crystal & case & theory & result \\
\hline
the first transition state in the aqueous cleavage of the Si-N bond of Si(CH3)(NH2)2-NHSiH3 (a cluster model of SiCN) by HF & 3 further explicit waters, etchant at 1 mol/L, associative path; at this point: Si-O forms & B3LYP-D4/C-PCM & internuclear distance of the scissile Si–N bond to the leaving group 1.716 angstrom; magnitude of the imaginary vibrational frequency 92 cm-1; forming Si–O bond distance 2.416 angstrom; angle between the incoming and leaving groups at the reaction center 88 ° \\
fourth transition state in the aqueous cleavage of the Si-N bond of Si(NHSiH3)2(NH2)-NH2 (a cluster model of silicon nitride) by acid hydrolysis with H3O⁺ & 3 further explicit waters, etchant at 1 mol/L, associative path; at this point: Si-N breaks & B3LYP-D4/C-PCM & internuclear distance of the scissile Si–N bond to the leaving group 2.664 angstrom; magnitude of the imaginary vibrational frequency 87 cm-1 \\
first transition state in the aqueous cleavage of the Si-N bond of Si(OSi(OH)3)(OH)2-NHSiH3 (a cluster model of nitride with silica on it) by H3PO4 & 3 further explicit waters, etchant at 1 mol/L, associative path; at this point: Si-O forms & B3LYP-D4/C-PCM & internuclear distance of the scissile Si–N bond to the leaving group 1.843 angstrom; magnitude of the imaginary vibrational frequency 44 cm-1; forming Si–O bond distance 2.757 angstrom; angle between the incoming and leaving groups at the reaction center 171 ° \\
second intermediate in the aqueous cleavage of the Si-N bond of Si(NHSiH3)(NH2)2-NH2 (a cluster model of silicon nitride) by acid hydrolysis with H3O⁺ & 3 further explicit waters, etchant at 1 mol/L, associative path; at this point: adduct & B3LYP-D4/C-PCM & internuclear distance of the scissile Si–N bond to the leaving group 2.061 angstrom; internuclear separation R(Si–O) of the new bond 1.756 angstrom; angle between the newly bound group and the leaving group at the reaction center 176 ° \\
fourth transition state in the aqueous cleavage of the Si-N bond of Si(NH2)2(OH)-N(SiH3)2 (a cluster model of silicon nitride) by water (helped by H3PO4) & 3 further explicit waters, etchant at 1 mol/L, associative path; at this point: H transfer & B3LYP-D4/C-PCM & internuclear distance of the scissile Si–N bond to the leaving group 1.814 angstrom; magnitude of the imaginary vibrational frequency 686 cm-1 \\
the first transition state in the aqueous cleavage of the Si-N bond of Si(NH2)2-NH in the ring Si(NH2)2NH(SiH2NH) (a cluster model of silicon nitride) by water & 3 further explicit waters, in pure water, associative path; at this point: Si-O forms and H transfer & B3LYP-D4/C-PCM & internuclear distance of the scissile Si–N bond to the leaving group 1.726 angstrom; magnitude of the imaginary vibrational frequency 50 cm-1; forming Si–O bond distance 2.786 angstrom; angle between the incoming and leaving groups at the reaction center 167 ° \\
Si(NHSiH₃)₂(NH₂)-NH₂(aq) & before any attack on the bond shown by the dash & B3LYP-D4/C-PCM & internuclear distance of the scissile Si–N bond to the leaving group 1.723 angstrom \\
first transition state in the aqueous cleavage of the Si-N bond of Si(OSiH3)2(OH)-NHSiH3 (a cluster model of silicon oxynitride) by water & 3 further explicit waters, in pure water, associative path; at this point: Si-O forms & B3LYP-D4/C-PCM & internuclear distance of the scissile Si–N bond to the leaving group 1.727 angstrom; magnitude of the imaginary vibrational frequency 92 cm-1; forming Si–O bond distance 2.272 angstrom; angle between the incoming and leaving groups at the reaction center 82 ° \\
second intermediate species in Si–N bond rupture via HF attack on Si(OH)₃-N(SiH₃)₂ (a molecular model of silicon nitride) in water & 3 further explicit waters, etchant at 1 mol/L, associative path; at this point: adduct & B3LYP-D4/C-PCM & internuclear distance of the scissile Si–N bond to the leaving group 2.064 angstrom; internuclear separation R(Si–F) of the new bond 1.694 angstrom; angle between the newly bound group and the leaving group at the reaction center 175 ° \\
seventh transition state in the aqueous cleavage of the Si-N bond of Si(NH2)3-N(SiH3)2 (a cluster model of silicon nitride) by water (helped by NH4⁺) & 3 further explicit waters, etchant at 1 mol/L, associative path; at this point: Si-N breaks & B3LYP-D4/C-PCM & internuclear distance of the scissile Si–N bond to the leaving group 2.533 angstrom; magnitude of the imaginary vibrational frequency 117 cm-1 \\
the second intermediate in the aqueous cleavage of the Si-N bond of Si(NHSiH3)2(OH)-NHSiH3 (a cluster model of silicon nitride) by H3PO4 with H3O⁺ & 3 further explicit waters, etchant at 1 mol/L, its parts already together, associative path; at this point: adduct & B3LYP-D4/C-PCM & internuclear distance of the scissile Si–N bond to the leaving group 2.021 angstrom \\
the third transition state in the aqueous cleavage of the Si-N bond of SiF3-N(SiH3)2 (a cluster model of silicon nitride) by F⁻ & 3 further explicit waters, etchant at 1 mol/L, associative path; at this point: 3 H transfers & B3LYP-D4/C-PCM & internuclear distance of the scissile Si–N bond to the leaving group 1.925 angstrom; magnitude of the imaginary vibrational frequency 678 cm-1 \\
seventh intermediate in the aqueous cleavage of the Si-N bond of Si(NH2)2F-NHSiH3 (a cluster model of silicon nitride) by H2O2 (keeping its O-O bond) & 3 further explicit waters, etchant at 1 mol/L, associative path; at this point: adduct & B3LYP-D4/C-PCM & internuclear distance of the scissile Si–N bond to the leaving group 1.991 angstrom \\
third TS of HF₂⁻-induced Si–N bond scission in aqueous Si(NH₂)₃-NHSiF₃ (a molecular model of silicon nitride) & 3 further explicit waters, etchant at 1 mol/L, associative path; at this point: Si-N breaks and H transfer & B3LYP-D4/C-PCM & internuclear distance of the scissile Si–N bond to the leaving group 2.053 angstrom; magnitude of the imaginary vibrational frequency 440 cm-1 \\
fourth intermediate in the aqueous cleavage of the Si-N bond of SiF3-N(SiH3)2 (a cluster model of silicon nitride) by water (helped by F⁻) & 3 further explicit waters, etchant at 1 mol/L, associative path; at this point: adduct & B3LYP-D4/C-PCM & internuclear distance of the scissile Si–N bond to the leaving group 1.747 angstrom; internuclear separation R(Si–O) of the new bond 1.687 angstrom; angle between the newly bound group and the leaving group at the reaction center 124 ° \\
third intermediate in the aqueous cleavage of the Si-N bond of Si(NH2)(OH)2-NH2 (a cluster model of silicon nitride) by water (helped by H3PO4) & 3 further explicit waters, etchant at 1 mol/L, associative path; at this point: adduct & B3LYP-D4/C-PCM & internuclear distance of the scissile Si–N bond to the leaving group 1.957 angstrom \\
first transition state in the aqueous cleavage of the Si-N bond of Si(NH2)F2-N(SiH3)2 (a cluster model of silicon nitride) by acid hydrolysis with H3O⁺ & 3 further explicit waters, etchant at 1 mol/L, associative path; at this point: Si-O forms & B3LYP-D4/C-PCM & internuclear distance of the scissile Si–N bond to the leaving group 1.675 angstrom; magnitude of the imaginary vibrational frequency 44 cm-1; forming Si–O bond distance 2.640 angstrom; angle between the incoming and leaving groups at the reaction center 82 ° \\
fourth transition state in the aqueous cleavage of the Si-N bond of SiF2-NH in the ring SiF2NH(SiH2NH)2 (a cluster model of silicon nitride) by F⁻ & 3 further explicit waters, etchant at 1 mol/L, associative path; at this point: Si-N breaks & B3LYP-D4/C-PCM & internuclear distance of the scissile Si–N bond to the leaving group 2.685 angstrom; magnitude of the imaginary vibrational frequency 46 cm-1 \\
the second transition state in the aqueous cleavage of the Si-N bond of Si(OH)2F-NHSiH3 (a cluster model of silicon nitride) by OH⁻ & 3 further explicit waters, etchant at 1 mol/L, associative path; at this point: H transfer & B3LYP-D4/C-PCM & internuclear distance of the scissile Si–N bond to the leaving group 1.907 angstrom; magnitude of the imaginary vibrational frequency 1026 cm-1 \\
fifth transition state in the aqueous cleavage of the Si-N bond of SiF3-NHSiH3 (a cluster model of silicon nitride) by water (helped by H2PO4⁻) & 3 further explicit waters, etchant at 1 mol/L, associative path; at this point: Si-O breaks & B3LYP-D4/C-PCM & internuclear distance of the scissile Si–N bond to the leaving group 1.873 angstrom; magnitude of the imaginary vibrational frequency 46 cm-1 \\
first transition state in the aqueous cleavage of the Si-N bond of Si(NH2)2-NH in the ring Si(NH2)2NH(SiH2NH)2 (a cluster model of silicon nitride) by F⁻ & 3 further explicit waters, etchant at 1 mol/L, associative path; at this point: Si-F forms & B3LYP-D4/C-PCM & internuclear distance of the scissile Si–N bond to the leaving group 1.788 angstrom; magnitude of the imaginary vibrational frequency 121 cm-1; forming Si–F bond distance 2.205 angstrom; angle between the incoming and leaving groups at the reaction center 179 ° \\
second transition state of the Si-N bond-breaking wet-etch reaction between aqueous HF and Si(NH₂)₂F-NHSiH₃ (SiN_x cluster model) & 3 further explicit waters, etchant at 1 mol/L, associative path; at this point: Si-O forms & B3LYP-D4/C-PCM & internuclear distance of the scissile Si–N bond to the leaving group 1.763 angstrom; magnitude of the imaginary vibrational frequency 79 cm-1; forming Si–O bond distance 2.305 angstrom; angle between the incoming and leaving groups at the reaction center 169 ° \\
fifth intermediate in the aqueous cleavage of the Si-N bond of Si(NHSiH3)2(OH)-NHSiH3 (a cluster model of silicon nitride) by water (helped by H3PO4) & 3 further explicit waters, etchant at 1 mol/L, associative path; at this point: adduct & B3LYP-D4/C-PCM & internuclear distance of the scissile Si–N bond to the leaving group 1.998 angstrom \\
the second transition state in the aqueous cleavage of the Si-N bond of Si(NH2)3-NH2 (a cluster model of silicon nitride) by H2PO4⁻ & 3 further explicit waters, etchant at 1 mol/L, associative path; at this point: Si-N breaks & B3LYP-D4/C-PCM & internuclear distance of the scissile Si–N bond to the leaving group 2.736 angstrom; magnitude of the imaginary vibrational frequency 97 cm-1 \\